DFT results

Calculations on rhombohedral RuCo3Zr2 (space group R-3m) with r²SCAN+SOC yield a magnetic anisotropy constant of -0.56 MJ/m³ and a magnetic anisotropy energy of -0.10 meV per magnetic atom.
With r²SCAN+SOC, we obtain for trigonal Ga2Rh3Fe (space group P-3m1) a magnetic anisotropy constant of -0.64 MJ/m³ and a magnetic anisotropy energy of -0.32 meV per magnetic atom.
Calculations on orthorhombic NiMnSc (space group Imma) with r²SCAN+SOC yield a magnetic anisotropy constant of 0.60 MJ/m³, a magnetic anisotropy energy of 0.084 meV per magnetic atom, a magnetic anisotropy field of 1.9 T, a magnetic hardness parameter of 1.11 and a bound on the energy product of 121 kJ/m³.
With r²SCAN+SOC, we obtain for orthorhombic CrMo3B4 (space group Amm2) a magnetic anisotropy constant of 0.031 MJ/m³ and a magnetic anisotropy energy of 0.016 meV per magnetic atom.
Calculations on tetragonal Ga4Rh5Ni (space group P4/mmm) with r²SCAN+SOC yield a magnetic anisotropy constant of 0.057 MJ/m³ and a magnetic anisotropy energy of 0.047 meV per magnetic atom.
Calculations on pyrite-type MnSe2 (space group Pa-3) with r²SCAN+SOC yield a magnetic anisotropy constant of 0.080 MJ/m³ and a magnetic anisotropy energy of 0.033 meV per magnetic atom.
Calculations on tetragonal Ga2ZnRh4Ni (space group P4/mmm) with r²SCAN+SOC yield a magnetic anisotropy constant of -0.12 MJ/m³ and a magnetic anisotropy energy of -0.080 meV per magnetic atom.
Calculations on tetragonal Fe2VSc (space group P4/mmm) with r²SCAN+SOC yield a magnetic anisotropy constant of -0.21 MJ/m³ and a magnetic anisotropy energy of -0.025 meV per magnetic atom.